Calculated properties

Task: estimate the ωB97M-V/SMD//B3LYP-D4 with 12 explicit outer waters result for the aqueous equilibrium [Sc(C6H6O7)(H2O)4]⁺ ⇌ [Sc(C6H5O7)(H2O)4] + H⁺ (ligand, in any protonation state: citrate) (remark: this method missed its lab check; the method's mean absolute error on like measurements is 1.6 log units).
Answer: dissociation constant (pKa, 25 °C) 3.1 and ΔG°_rxn(25 °C) 17.7 kJ mol⁻¹

Q: What does ωB97M-V/SMD//B3LYP-D4 with no outer waters and a literature proton hydration energy give for the reaction [Ru(HSO4)(H2O)5]⁺(aq) ⇌ [Ru(SO4)(H2O)5](aq) + H⁺(aq) (ligand, in any protonation state: sulfate) (remark: this method missed its lab check; the method's mean absolute error on like measurements is 4.1 log units; a structure keeps a stray imaginary mode)?
A: The dissociation constant (pKa, 25 °C) is -4.5 and the ΔG°_rxn(25 °C) is -25.8 kJ mol⁻¹.

Q: What does PBE0-D3(BJ)/SMD//B3LYP-D4 with 12 explicit outer waters give for the reaction [Cd(H3SiO4)(H2O)5]⁺(aq) ⇌ [Cd(H3SiO4)(OH)(H2O)4](aq) + H⁺(aq) (ligand, in any protonation state: silicate) (remark: the same calculation in ωB97M-V/SMD missed its lab check; the method's mean absolute error on like measurements is 2.2 log units)?
A: The dissociation constant (pKa, 25 °C) is 9.1.

Q: What does r²SCAN-D4/SMD//B3LYP-D4 with 12 explicit outer waters give for H⁺ release from aqueous [BaF(H2O)7]⁺ yielding dissolved [BaF(OH)(H2O)4] plus 2 H2O (remark: the same calculation in ωB97M-V/SMD missed its lab check; the method's mean absolute error on like measurements is 2.6 log units)?
A: The dissociation constant (pKa, 25 °C) is 15.0.

Q: What does PBE0-D3(BJ)/SMD//B3LYP-D4 with 12 explicit outer waters give for the aqueous equilibrium [Y(C2O4)(H2O)7]⁺ ⇌ [Y(C2O4)(OH)(H2O)5] + H2O + H⁺ (ligand, in any protonation state: oxalate) (remark: the same calculation in ωB97M-V/SMD missed its lab check; the method's mean absolute error on like measurements is 2.2 log units)?
A: The dissociation constant (pKa, 25 °C) is 3.6.

Q: What does r²SCAN-D4/SMD//B3LYP-D4 with 12 explicit outer waters give for [Cr(C4H4O6)(H2O)4]⁺ = [Cr(C4H3O6)(H2O)3] + H2O + H⁺ (aqueous) (ligand, in any protonation state: L-tartrate) (remark: the same calculation in ωB97M-V/SMD missed its lab check; the method's mean absolute error on like measurements is 2.6 log units)?
A: The dissociation constant (pKa, 25 °C) is 1.0.

Task: estimate the PBE0-D3(BJ)/SMD//B3LYP-D4 with no outer waters and a literature proton hydration energy result for [Pd(C2HO4)(H2O)3]⁺ = [Pd(C2O4)(H2O)2] + H2O + H⁺ (aqueous) (ligand, in any protonation state: oxalate) (remark: the same calculation in ωB97M-V/SMD missed its lab check; the method's mean absolute error on like measurements is 4.1 log units).
Answer: dissociation constant (pKa, 25 °C) -6.8

Task: estimate the ωB97M-V/SMD//B3LYP-D4 with 12 explicit outer waters plus a DLPNO-CCSD(T) correction found without them result for the aqueous equilibrium [Hg(C2O4)(H2O)3] ⇌ [Hg(C2O4)(OH)(H2O)]⁻ + H2O + H⁺ (ligand, in any protonation state: oxalate) (remark: the same calculation in ωB97M-V/SMD missed its lab check; the method's mean absolute error on like measurements is 1.9 log units).
Answer: dissociation constant (pKa, 25 °C) 5.3

Task: estimate the r²SCAN-D4/SMD//B3LYP-D4 with no outer waters and a literature proton hydration energy result for the aqueous equilibrium [Sn(C6H6O7)(H2O)] ⇌ [Sn(C6H5O7)(H2O)]⁻ + H⁺ (ligand, in any protonation state: citrate) (remark: the same calculation in ωB97M-V/SMD missed its lab check; the method's mean absolute error on like measurements is 4.0 log units).
Answer: dissociation constant (pKa, 25 °C) 0.1

Task: estimate the PBE0-D3(BJ)/SMD//B3LYP-D4 with 12 explicit outer waters result for [Hg(C5H7O2)(H2O)3]⁺ = [Hg(C5H7O2)(OH)(H2O)] + H2O + H⁺ (aqueous) (ligand, in any protonation state: acetylacetonate) (remark: the same calculation in ωB97M-V/SMD missed its lab check; the method's mean absolute error on like measurements is 2.2 log units).
Answer: dissociation constant (pKa, 25 °C) 2.9

Task: estimate the LC-ωPBE-D3(BJ)/SMD//B3LYP-D4 with no outer waters and a literature proton hydration energy result for the aqueous equilibrium [Au(C2HO4)(H2O)] ⇌ [Au(C2O4)(H2O)]⁻ + H⁺ (ligand, in any protonation state: oxalate) (remark: the same calculation in ωB97M-V/SMD missed its lab check; the method's mean absolute error on like measurements is 4.1 log units).
Answer: dissociation constant (pKa, 25 °C) 5.0

Q: What does r²SCAN-D4/SMD//B3LYP-D4 with 12 explicit outer waters give for the solution-phase equilibrium [Y(C4H5O6)(H2O)6]²⁺ ⇌ [Y(C4H4O6)(H2O)5]⁺ + H⁺ + H2O (solvent: water) (ligand, in any protonation state: L-tartrate) (remark: the same calculation in ωB97M-V/SMD missed its lab check; the method's mean absolute error on like measurements is 2.6 log units)?
A: The dissociation constant (pKa, 25 °C) is -1.4.

Task: estimate the PBE0-D3(BJ)/SMD//B3LYP-D4 with no outer waters and a literature proton hydration energy result for H⁺ release from aqueous [Bi(C2H6O7P2)(H2O)6]⁺ yielding dissolved [Bi(C2H5O7P2)(H2O)4] plus 2 H2O (ligand, in any protonation state: 1-hydroxyethane-1,1-diphosphonate) (remark: the same calculation in ωB97M-V/SMD missed its lab check; the method's mean absolute error on like measurements is 4.1 log units).
Answer: dissociation constant (pKa, 25 °C) 0.4

Q: What does DLPNO-CCSD(T)/CBS//B3LYP-D4 plus ωB97M-V/SMD solvation with no outer waters and a literature proton hydration energy give for the aqueous equilibrium [Pt(C3H3O4)(H2O)3]⁺ ⇌ [Pt(C3H2O4)(H2O)2] + H2O + H⁺ (ligand, in any protonation state: malonate) (remark: the same calculation in ωB97M-V/SMD missed its lab check; the method's mean absolute error on like measurements is 4.4 log units; a structure keeps a stray imaginary mode)?
A: The dissociation constant (pKa, 25 °C) is -5.6.

Task: estimate the PBE0-D3(BJ)/SMD//B3LYP-D4 with no outer waters and a literature proton hydration energy result for [La(C6H6O7)(H2O)7]⁺ = [La(C6H5O7)(H2O)6] + H2O + H⁺ (aqueous) (ligand, in any protonation state: citrate) (remark: the same calculation in ωB97M-V/SMD missed its lab check; the method's mean absolute error on like measurements is 4.1 log units).
Answer: dissociation constant (pKa, 25 °C) 3.8

Task: estimate the ωB97M-V/SMD//B3LYP-D4 with no outer waters and a literature proton hydration energy result for H⁺ release from aqueous [Cd(C2H3O2)(H2O)6]⁺ yielding dissolved [Cd(C2H3O2)(OH)(H2O)3] plus 2 H2O (ligand, in any protonation state: acetate) (remark: this method missed its lab check; the method's mean absolute error on like measurements is 4.1 log units).
Answer: dissociation constant (pKa, 25 °C) 6.9 and ΔG°_rxn(25 °C) 39.4 kJ mol⁻¹

Q: What does ωB97M-V/SMD//B3LYP-D4 with 12 explicit outer waters give for the reaction [Ag(C2H7NO)(H2O)]⁺(aq) ⇌ [Ag(C2H7NO)(OH)](aq) + H⁺(aq) (ligand, in any protonation state: ethanolamine) (remark: this method missed its lab check; the method's mean absolute error on like measurements is 1.6 log units)?
A: The dissociation constant (pKa, 25 °C) is 11.8 and the ΔG°_rxn(25 °C) is 67.6 kJ mol⁻¹.

Task: estimate the r²SCAN-D4/SMD//B3LYP-D4 with no outer waters and a literature proton hydration energy result for the dissociation of aqueous [TiF(H2O)5]²⁺ into [TiF(OH)(H2O)4]⁺ and H⁺ (remark: the same calculation in ωB97M-V/SMD missed its lab check; the method's mean absolute error on like measurements is 4.0 log units).
Answer: dissociation constant (pKa, 25 °C) 1.2

Q: What does ωB97M-V/SMD//B3LYP-D4 with 12 explicit outer waters plus a DLPNO-CCSD(T) correction found without them give for the aqueous equilibrium [Hf(H3SiO4)(OH)(H2O)5]²⁺ ⇌ [Hf(H3SiO4)(OH)2(H2O)3]⁺ + H2O + H⁺ (ligand, in any protonation state: silicate) (remark: the same calculation in ωB97M-V/SMD missed its lab check; the method's mean absolute error on like measurements is 1.9 log units)?
A: The dissociation constant (pKa, 25 °C) is -1.0.

Q: What does ωB97M-V/SMD//B3LYP-D4 with 12 explicit outer waters give for [Pt(C2HO4)(H2O)3]⁺ = [Pt(C2O4)(H2O)2] + H2O + H⁺ (aqueous) (ligand, in any protonation state: oxalate) (remark: this method missed its lab check; the method's mean absolute error on like measurements is 1.6 log units)?
A: The dissociation constant (pKa, 25 °C) is -3.9 and the ΔG°_rxn(25 °C) is -22.2 kJ mol⁻¹.

Q: What does PBE0-D3(BJ)/SMD//B3LYP-D4 with no outer waters and a literature proton hydration energy give for the reaction [Pt(C5H7O2)(H2O)2]⁺(aq) ⇌ [Pt(C5H7O2)(OH)(H2O)](aq) + H⁺(aq) (ligand, in any protonation state: acetylacetonate) (remark: the same calculation in ωB97M-V/SMD missed its lab check; the method's mean absolute error on like measurements is 4.1 log units; a structure keeps a stray imaginary mode)?
A: The dissociation constant (pKa, 25 °C) is 4.9.

Q: What does DLPNO-CCSD(T)/CBS//B3LYP-D4 plus ωB97M-V/SMD solvation with no outer waters and a literature proton hydration energy give for the solution-phase equilibrium [Bi(CH3N5)(OH)(H2O)5]²⁺ ⇌ [Bi(CH3N5)(OH)2(H2O)3]⁺ + H⁺ + H2O (solvent: water) (ligand, in any protonation state: 5-aminotetrazolate) (remark: the same calculation in ωB97M-V/SMD missed its lab check; the method's mean absolute error on like measurements is 4.4 log units)?
A: The dissociation constant (pKa, 25 °C) is -0.2.

Task: estimate the PBE0-D3(BJ)/SMD//B3LYP-D4 with 12 explicit outer waters result for the reaction [Pd(C2H4NO2)(H2O)2]⁺(aq) ⇌ [Pd(C2H4NO2)(OH)(H2O)](aq) + H⁺(aq) (ligand, in any protonation state: glycinate) (remark: the same calculation in ωB97M-V/SMD missed its lab check; the method's mean absolute error on like measurements is 2.2 log units).
Answer: dissociation constant (pKa, 25 °C) 4.5

Task: estimate the r²SCAN-D4/SMD//B3LYP-D4 with 12 explicit outer waters result for the solution-phase equilibrium [Y(HSO4)(H2O)8]²⁺ ⇌ [Y(SO4)(H2O)7]⁺ + H⁺ + H2O (solvent: water) (ligand, in any protonation state: sulfate) (remark: the same calculation in ωB97M-V/SMD missed its lab check; the method's mean absolute error on like measurements is 2.6 log units).
Answer: dissociation constant (pKa, 25 °C) -5.8

Q: What does PBE0-D3(BJ)/SMD//B3LYP-D4 with no outer waters and a literature proton hydration energy give for the aqueous equilibrium [Fe(C4H4O6)(H2O)3] + H2O ⇌ [Fe(C4H4O6)(OH)(H2O)3]⁻ + H⁺ (ligand, in any protonation state: L-tartrate) (remark: the same calculation in ωB97M-V/SMD missed its lab check; the method's mean absolute error on like measurements is 4.1 log units)?
A: The dissociation constant (pKa, 25 °C) is 12.4.

Q: What does r²SCAN-D4/SMD//B3LYP-D4 with 12 explicit outer waters give for aqueous dissociation ([Hg(C3H4N2)(H2O)5]^2+ = [Hg(C3H4N2)(OH)(H2O)2]^+ + 2 H2O + H^+) (ligand, in any protonation state: pyrazole) (remark: the same calculation in ωB97M-V/SMD missed its lab check; the method's mean absolute error on like measurements is 2.6 log units; a structure keeps a stray imaginary mode)?
A: The dissociation constant (pKa, 25 °C) is 1.3.

Task: estimate the PBE0-D3(BJ)/SMD//B3LYP-D4 with no outer waters and a literature proton hydration energy result for the aqueous equilibrium [Au(C2H9N2)(OH)]⁺ ⇌ [Au(C2H8N2)(OH)] + H⁺ (ligand, in any protonation state: ethylenediamine) (remark: the same calculation in ωB97M-V/SMD missed its lab check; the method's mean absolute error on like measurements is 4.1 log units).
Answer: dissociation constant (pKa, 25 °C) 8.9

Task: estimate the LC-ωPBE-D3(BJ)/SMD//B3LYP-D4 with no outer waters and a literature proton hydration energy result for the solution-phase equilibrium [Sn(NH2OH)(H2O)4]²⁺ ⇌ [Sn(NH2OH)(OH)(H2O)2]⁺ + H⁺ + H2O (solvent: water) (ligand, in any protonation state: hydroxylamine) (remark: the same calculation in ωB97M-V/SMD missed its lab check; the method's mean absolute error on like measurements is 4.1 log units).
Answer: dissociation constant (pKa, 25 °C) -0.4

Task: estimate the ωB97M-V/C-PCM//B3LYP-D4 with no outer waters and a literature proton hydration energy result for the reaction [Y(SO4)(H2O)7]⁺(aq) ⇌ [Y(SO4)(OH)(H2O)6](aq) + H⁺(aq) (ligand, in any protonation state: sulfate) (remark: the same calculation in ωB97M-V/SMD missed its lab check).
Answer: dissociation constant (pKa, 25 °C) 4.7

Task: estimate the PBE0-D3(BJ)/SMD//B3LYP-D4 with no outer waters and a literature proton hydration energy result for the aqueous equilibrium [Co(SO4)(H2O)5]⁺ ⇌ [Co(SO4)(OH)(H2O)4] + H⁺ (ligand, in any protonation state: sulfate) (remark: the same calculation in ωB97M-V/SMD missed its lab check; the method's mean absolute error on like measurements is 4.1 log units).
Answer: dissociation constant (pKa, 25 °C) 0.0

Q: What does ωB97M-V/SMD//B3LYP-D4 with 12 explicit outer waters give for the reaction [La(C2O4)(H2O)6]⁺(aq) ⇌ [La(C2O4)(OH)(H2O)5](aq) + H⁺(aq) (ligand, in any protonation state: oxalate) (remark: this method missed its lab check; the method's mean absolute error on like measurements is 1.6 log units)?
A: The dissociation constant (pKa, 25 °C) is 9.4 and the ΔG°_rxn(25 °C) is 53.9 kJ mol⁻¹.

Q: What does r²SCAN-D4/SMD//B3LYP-D4 with no outer waters and a literature proton hydration energy give for the aqueous equilibrium [Ba(C2H5O7P2)(H2O)6]⁻ ⇌ [Ba(C2H4O7P2)(H2O)4]²⁻ + 2 H2O + H⁺ (ligand, in any protonation state: 1-hydroxyethane-1,1-diphosphonate) (remark: the same calculation in ωB97M-V/SMD missed its lab check; the method's mean absolute error on like measurements is 4.0 log units)?
A: The dissociation constant (pKa, 25 °C) is 13.1.